Li3Pu2TiS6 in C2/m by r2SCAN => mean Bader effective charge QB of Li 0.91 e, mean Bader effective charge QB of Pu 1.78 e, mean Bader effective charge QB of Ti 1.73 e, mean Bader effective charge QB of S -1.34 e
SrCaLa2Co in P4/mmm by r2SCAN => mean Bader effective charge QB of Sr 0.73 e, mean Bader effective charge QB of Ca 1.15 e, mean Bader effective charge QB of La 0.24 e, mean Bader effective charge QB of Co -2.13 e
Ce3EuO4Br4 in P4mm by r2SCAN+rVV10 => mean Bader effective charge QB of Ce 2.13 e, mean Bader effective charge QB of Eu 1.81 e, mean Bader effective charge QB of O -1.31 e, mean Bader effective charge QB of Br -0.74 e
Ti2VB2 in P4/mbm by r2SCAN => mean Bader effective charge QB of Ti 1.36 e, mean Bader effective charge QB of V 0.39 e, mean Bader effective charge QB of B -1.55 e
LiTaO2 in P63/mmc by r2SCAN => mean Bader effective charge QB of Li 0.91 e, mean Bader effective charge QB of Ta 1.85 e, mean Bader effective charge QB of O -1.38 e
Na2ZnGeBr6 in R3 by r2SCAN+rVV10 => mean Bader effective charge QB of Na 0.88 e, mean Bader effective charge QB of Zn 1.02 e, mean Bader effective charge QB of Ge 0.99 e, mean Bader effective charge QB of Br -0.63 e
PtAu3 in R-3m by r2SCAN => mean Bader effective charge QB of Pt -0.07 e, mean Bader effective charge QB of Au 0.02 e
Zr5In4Ga in P4/mmm by r2SCAN => mean Bader effective charge QB of Zr 0.90 e, mean Bader effective charge QB of In -0.86 e, mean Bader effective charge QB of Ga -1.09 e
C7H8ClNO3S in Cc by r2SCAN+rVV10 => mean Bader effective charge QB of C 0.04 e, mean Bader effective charge QB of H 0.24 e, mean Bader effective charge QB of O -1.40 e, mean Bader effective charge QB of N -1.20 e, mean Bader effective charge QB of S 3.46 e, mean Bader effective charge QB of Cl -0.25 e
Li4FeP6O18 in P1 by r2SCAN+U => mean Bader effective charge QB of Li 0.92 e, mean Bader effective charge QB of Fe 1.56 e, mean Bader effective charge QB of P 3.86 e, mean Bader effective charge QB of O -1.58 e
YAuSb in P63/mmc by r2SCAN => mean Bader effective charge QB of Y 1.77 e, mean Bader effective charge QB of Au -1.02 e, mean Bader effective charge QB of Sb -0.75 e
CeBiNpN2 in I4mm by r2SCAN => mean Bader effective charge QB of Ce 1.89 e, mean Bader effective charge QB of Bi -0.95 e, mean Bader effective charge QB of Np 2.02 e, mean Bader effective charge QB of N -1.48 e
Ag5Cl5F2 in C2/m by r2SCAN => mean Bader effective charge QB of Ag 0.79 e, mean Bader effective charge QB of Cl -0.49 e, mean Bader effective charge QB of F -0.75 e
SrCaNiSi in R3m by r2SCAN+rVV10 => mean Bader effective charge QB of Sr 1.06 e, mean Bader effective charge QB of Ca 0.86 e, mean Bader effective charge QB of Ni -0.99 e, mean Bader effective charge QB of Si -0.94 e
SrY2Si6 in P6/mmm by r2SCAN => mean Bader effective charge QB of Sr 1.27 e, mean Bader effective charge QB of Y 1.64 e, mean Bader effective charge QB of Si -0.76 e
BaHg2O2Cl2 in P4/mbm by r2SCAN => mean Bader effective charge QB of Ba 1.65 e, mean Bader effective charge QB of Hg 0.93 e, mean Bader effective charge QB of O -1.04 e, mean Bader effective charge QB of Cl -0.72 e